First-principles data

DFT (r2SCAN) gives NiPt (I4₁/amd) a density ρ of 16.03 g/cm3, a decomposition energy (negative if stable) of 39 meV/atom, a cohesive energy per atom of 5.26 eV/atom and a total DOS at the Fermi energy of 1.05 per eV per atom.
DFT (r2SCAN) gives RbBa5Nb2Te10 (I422) a density ρ of 5.29 g/cm3, a decomposition energy (negative if stable) of 108 meV/atom, a cohesive energy per atom of 3.96 eV/atom and a total DOS at the Fermi energy of 0.22 per eV per atom.
r2SCAN+rVV10 gives Ga₂TaTe₅ (P1̄) a density ρ of 6.52 g/cm3, a decomposition energy (negative if stable) of 53 meV/atom, a cohesive energy per atom of 3.71 eV/atom and a total DOS at the Fermi energy of 0.12 per eV per atom.
DFT (r2SCAN) gives CuLaSiTa (P4/nmm) a density ρ of 7.89 g/cm3, a decomposition energy (negative if stable) of 276 meV/atom, a cohesive energy per atom of 5.36 eV/atom and a total DOS at the Fermi energy of 0.56 per eV per atom.
r2SCAN+rVV10 gives AgCu₂O₄P (P1) a density ρ of 5.89 g/cm3 and a total DOS at the Fermi energy of 0.103 per eV per atom.
Experiment gives AsSb (allemontite, R-3m) a density of 6 g/cm³. r2SCAN+rVV10 gives AsSb (Pbam) a density ρ of 5.95 g/cm3, a decomposition energy (negative if stable) of 28 meV/atom, a cohesive energy per atom of 2.91 eV/atom and a total DOS at the Fermi energy of 0.04 per eV per atom.
Experimentally, GaF3 (R-3c) has a density of 4.47 g/cm³ (298 K). r2SCAN+U gives GaF3 (P6322) a density ρ of 4.85 g/cm3.
DFT (r2SCAN) gives Be2IrO4 (I-42d) a density ρ of 6.18 g/cm3, a decomposition energy (negative if stable) of 327 meV/atom and a cohesive energy per atom of 5.51 eV/atom.